{"formula": "SnPb5Se3Te3", "sg": "P3m1, no. 156", "xc": "r²SCAN", "calculated lowest direct band-gap energy E_dir [eV]": 0.676}
{"formula": "AsTeS2", "sg": "P1, no. 1", "xc": "LDA", "remark": "doubtful", "me* [m0]": 0.24}
{"formula": "epsilon-TiO", "xc": "GFN1-xTB (tight binding)", "lowest zone-center optical phonon frequency (negative if imaginary) [cm-1]": 173.8}
{"formula": "Sn3P4", "sg": "P-43m, no. 215", "xc": "PBEsol", "V/N [A^3/atom]": 24.1}
{"formula": "InScAg2S4", "sg": "I-4, no. 82", "case": "applied [001]–[100] shear of +2.4%", "xc": "PBEsol", "lowest zone-center optical phonon frequency (negative if imaginary) [cm-1]": 30.98, "mean high-frequency relative permittivity": 7.168, "isotropically averaged refractive index n(λ → ∞)": 2.677}
{"formula": "MgAgAuY", "sg": "F-43m, no. 216", "xc": "PBEsol", "V/N [A^3/atom]": 20.2}
{"formula": "Sc5Co4Ni", "sg": "P4/mmm", "xc": "PBEsol+DMFT", "maximum long-time d-shell magnetic moment in the paramagnetic phase [μB]": 0.322, "maximum instantaneous local moment of a d shell [μB]": 1.439, "quasiparticle mass renormalisation": 1.529}
{"formula": "ordered K2Sr2As0.5P0.5Bi", "sg": "I4mm, no. 107", "xc": "evGW0@r²SCAN", "calculated energy gap [eV]": 1.68}
{"formula": "half-Heusler NiZrGe", "case": "-1.5% isotropic strain within the (001) plane", "xc": "evGW0@r²SCAN", "calculated lowest direct band-gap energy E_dir [eV]": 1.833}
{"formula": "ScZr2Ge6", "sg": "P6/mmm", "xc": "optB88-vdW", "N(E) within ~0.2 eV of EF [states/eV per atom]": 0.563}
{"formula": "Al3AuAgSr", "sg": "P63/mmc, no. 194", "xc": "PET-OMAD-S (machine-learned potential)", "aggregate shear-wave velocity VS [km/s]": 2.552, "Debye temperature derived from elastic moduli [K]": 313.7}
{"formula": "Ge3Si3C2", "sg": "Cm", "xc": "AM05", "remark": "doubtful: it includes the strain energy of another functional's geometry", "ΔHf [eV atom⁻¹]": 0.28}
{"formula": "ordered K2NaP0.5Sb0.5", "sg": "P-6m2, no. 187", "xc": "HISS", "calculated energy gap [eV]": 1.06}
{"formula": "ordered Cd0.6Zn0.4Se0.4Te0.6", "sg": "R3m, no. 160", "case": "+0.75% isotropic strain within the (0001) plane", "xc": "r²SCAN", "remark": "without LO-TO splitting", "maximum zone-center phonon frequency (no LO-TO splitting) [cm-1]": 216}
{"formula": "AlScCu2Se4", "sg": "I-42m, no. 121", "case": "+1.5% biaxial strain parallel to (001), zero out-of-plane strain", "xc": "HSE06", "calculated energy gap [eV]": 2.28}
{"formula": "pseudocubic Si3P4", "sg": "P-43m, no. 215", "xc": "MACE-MPA-0+D3(BJ) (machine-learned potential)", "Voigt–Reuss–Hill shear modulus [GPa]": 41.95, "Hill-averaged Young's modulus [GPa]": 109.2, "C11 [GPa]": 130.4, "C12 [GPa]": 72.28, "C44 [GPa]": 53.66, "νH": 0.301}
{"formula": "Al4CuPd2", "sg": "P4/mmm, no. 123", "xc": "PET-MAD-S 1.6 (machine-learned potential)", "C44 [GPa]": 71.28, "νH": 0.316, "longitudinal wave speed cL in a polycrystal [km/s]": 5.685, "aggregate shear-wave velocity VS [km/s]": 2.947, "Debye temperature derived from elastic moduli [K]": 397.0}
{"formula": "VMoSi2", "sg": "Pmm2", "xc": "PET-MAD-S 1.6 (machine-learned potential)", "remark": "doubtful: it relaxed to a cell whose proportions differ from the given one's by over 8%", "lowest zone-center optical phonon frequency (negative if imaginary) [cm-1]": 172.2}
{"formula": "LaPt2Al2", "sg": "I4/mmm", "xc": "PBEsol", "ΔHf [eV atom⁻¹]": -1.09}
{"formula": "Sc2S", "sg": "P63mc", "xc": "r²SCAN+SOC", "ΔHf [eV atom⁻¹]": -1.41}
{"formula": "Cs2TeO4", "sg": "I4/mmm, no. 139", "xc": "HSE06", "remark": "doubtful: two programs disagree under PBEsol", "calculated lowest direct band-gap energy E_dir [eV]": 3.619}
{"formula": "TiZrGe", "sg": "P-62m, no. 189", "xc": "optB88-vdW", "N(E) within ~0.2 eV of EF [states/eV per atom]": 0.689}
{"formula": "Sc2SeS", "sg": "R-3m", "xc": "SOGGA", "ΔHf [eV atom⁻¹]": -1.84}
{"formula": "AlPt2La", "sg": "R-3m, no. 166", "xc": "PET-OMAD-S (machine-learned potential)", "V/N [A^3/atom]": 20.5}
{"formula": "AuSn2I7", "sg": "P-1, no. 2", "xc": "SG4", "remark": "doubtful", "me* [m0]": 0.38}
{"formula": "Ge3C", "sg": "R-3m, no. 166", "case": "+1.6% isotropic strain within the (0001) plane", "xc": "PBEsol", "remark": "without LO-TO splitting", "maximum zone-center phonon frequency (no LO-TO splitting) [cm-1]": 628}
{"formula": "ordered BCl1.5I1.5", "sg": "P-6, no. 174", "case": "at p = 1 GPa", "xc": "rVV10", "V/N [A^3/atom]": 30.5}
{"formula": "ZrSrO3", "sg": "C2/m, no. 12", "xc": "r²SCAN", "calculated energy gap [eV]": 4.33}
{"formula": "PbSnSr2Br8", "sg": "C2/m, no. 12", "xc": "LDA", "bulk modulus B [GPa]": 29}
{"formula": "TaOsRh2", "sg": "P4/mmm", "xc": "HSE06", "V/N [A^3/atom]": 14.4}
{"formula": "NiSr2BaO4", "sg": "C2/c, no. 15", "case": "at p = 7.5 GPa", "xc": "r²SCAN", "V/N [A^3/atom]": 15.3}
{"formula": "GaZnNiSr", "sg": "R3m, no. 160", "xc": "MACE-MPA-0 (machine-learned potential)", "V/N [A^3/atom]": 22.1}